First-principles data

formula, theory, remark, result
P42/mnm MgF2(110) on Ibam Ba2ZnBi2(110), r2SCAN+rVV10, -, work of separation 0.573 J/m²; shortest distance across 2.57 Å; interface dipole 1.06 eV
hexagonal BeO(11-20)/trigonal BeF2(10-11), r2SCAN+rVV10, -, work of separation 0.632 J/m²; shortest distance across 1.66 Å; interface dipole 0.344 eV
"fcc Al(100)/orthorhombic ZrSi(010), lattice match 3", r2SCAN+rVV10, -, work of separation 2.29 J/m²; shortest distance across 2.43 Å; contact potential -0.232 eV
I4/mmm Ca4Bi2O(001) on P42/mnm TiO2(100), r2SCAN+rVV10, -, work of separation 0.976 J/m²; shortest distance across 2.26 Å; interface dipole -1.23 eV
Ru(0001) on Nb2O5(110) (B-type pentoxide structure), r2SCAN+rVV10, this method failed a lab check: a work of adhesion's change between two substrates, work of separation 1.50 J/m²; work of adhesion (at most twice the metal's surface energy) 1.50 J/m²; contact angle 122 degrees
Fm-3m Al(110) on P4/mbm Nb3Si2(110), r2SCAN+rVV10, -, work of separation 3.36 J/m²; shortest distance across 2.48 Å; contact potential -0.416 eV
tetragonal Sn(101)/orthorhombic Ti3B4(001), r2SCAN+rVV10, -, work of separation 3.04 J/m²; shortest distance across 2.71 Å; contact potential 0.200 eV
bilayer PbF4, r2SCAN+rVV10, -, work of separation 0.425 J/m²; shear stiffness 35.3 GPa/nm; gap between the layers' outermost nuclei -0.095 Å
MAX-phase Zr2InN(0001)/rhombohedral Al2O3(0001), r2SCAN+rVV10, this method failed a lab check: work of separation, work of separation 1.64 J/m²
P42/nmc ZrO2(001) on P-421m AgYTe2(001), r2SCAN+rVV10, -, work of separation 0.624 J/m²; shortest distance across 2.32 Å; interface dipole -0.168 eV
orthorhombic K2PtS2(001)/tetragonal SnO2(100), r2SCAN+rVV10, -, work of separation 0.690 J/m²; shortest distance across 2.60 Å; interface dipole -3.64 eV
tetragonal Hf5Te4(110)/cubic AlP(110), r2SCAN+rVV10, this method failed a lab check: work of separation, work of separation 0.799 J/m²
tetragonal BiOI(001)/orthorhombic InGaN2(100) [wurtzite (11-20)], r2SCAN+rVV10, -, work of separation 0.444 J/m²; shortest distance across 3.15 Å; interface dipole -0.688 eV
P63/mmc Mo2GaC(10-10) on P42/mnm MgF2(110), r2SCAN+rVV10, this method failed a lab check: work of separation, work of separation 0.706 J/m²
I4/mmm MoSi2(101) on Fm-3m Li2O(111), r2SCAN+rVV10, this method failed a lab check: work of separation, work of separation 0.876 J/m²
C15 ScNi2(110)/cubic CdTe(110), r2SCAN+rVV10, this method failed a lab check: work of separation, work of separation 1.97 J/m²